Simulation summary

At the MACE-MPA-0 (machine-learned potential) level, ThCr2Si2-type Co2SrSi2 (+0.5% biaxial strain in the (001) plane) (remark: without LO-TO splitting) shows a highest-frequency Γ mode without LO–TO splitting of 324 1/cm.
At the DFT (PBEsol) level, KBaBO3 [C2/m] shows a volume per atom of 15.1 Å³/atom.
According to MACE-MPA-0 (machine-learned potential), Mn6N [P-31m] (remark: without LO-TO splitting) has a highest-frequency Γ mode without LO–TO splitting of 580 1/cm.
According to DFT (PBEsol), SnAuNi2 [I4/mmm] has a C33 of 203.6 GPa, a C44 of 79.29 GPa and an isotropic Poisson ratio (VRH) of 0.384.
At the GAM level, Na2TlNbO4 [I-42m] (-3% biaxial strain in the (001) plane) (remark: without LO-TO splitting) shows a highest-frequency Γ mode without LO–TO splitting of 772 1/cm.
At the HSE06 hybrid DFT level, Bi3GaHf2 [P-4m2] (-1.5% biaxial strain in the (001) plane) shows a computed VBM–CBM gap of 0.00 eV.
According to DFT (PBEsol), ZnMg3Hg2S4Se2 [Pm] has a CBM effective mass of 0.10 mₑ.
At the SCAN level, Al5N4Sb [I-4m2] shows a formation energy per atom of -1.14 eV/atom.
At the r2SCAN meta-GGA level, NiRh2CoLa2 [C2/m] shows an incompressibility of 132 GPa.
At the HISS level, PdYAs [P6_3mc] shows a density of states within about 0.2 eV of the Fermi energy of 0.206 states/eV per atom.
At the r2SCAN meta-GGA level, Cs4SeS5 [Cm] (on the lattice of Fr4SeS5) shows an average nearest-neighbor distance of 2.708 Å and a mean first-shell distance at the Cs site of 3.894 Å.
According to r2SCAN meta-GGA, AlNaCs2H6 [Fm-3m] has a static dielectric constant ε0 of 9.0.